Mg3Te2Se (space group Immm) by HLE17 (remark: doubtful) => average electron effective mass 0.27 m_e
tetragonal BaGa2SiN4 (space group I-42m, no. 121) by DFT-PBEsol (remark: doubtful: the gap is so narrow that the bands may be inverted) => average electron effective mass 0.14 m_e
cubic ordered Mg0.25Zn0.75Se (space group P-43m, no. 215) by DFT-r2SCAN => average electron effective mass 0.15 m_e
monoclinic Lu4N2TeSSe (space group Cm, no. 8) by DFT-r2SCAN => average electron effective mass 0.56 m_e
orthorhombic Sc4Se3O4 (space group Amm2, no. 38) by DFT-r2SCAN (remark: doubtful) => average electron effective mass 0.09 m_e
monoclinic Rb4AuICl2 (space group P2/m, no. 10) by DFT-r2SCAN (remark: doubtful) => average electron effective mass 0.73 m_e
monoclinic zinc tantalate (space group C2/m, no. 12) by r²SCAN+D3(BJ) (remark: doubtful) => average electron effective mass 0.94 m_e
Cs2AuI (space group Cmcm) by DFT-r2SCAN => average electron effective mass 0.76 m_e
rhombohedral YCd2SbO6 (space group R3, no. 146) by DFT-r2SCAN => average electron effective mass 0.30 m_e
Te4SbAs3I4 (space group Cm) by rVV10 (remark: doubtful) => average electron effective mass 0.22 m_e
triclinic Ag4S3O3 (space group P1, no. 1) by DFT-HSE06 => average electron effective mass 0.82 m_e
trigonal HgZn2SSe2 (space group P3m1, no. 156) by r²SCAN+D3(BJ)+SOC => average electron effective mass 0.08 m_e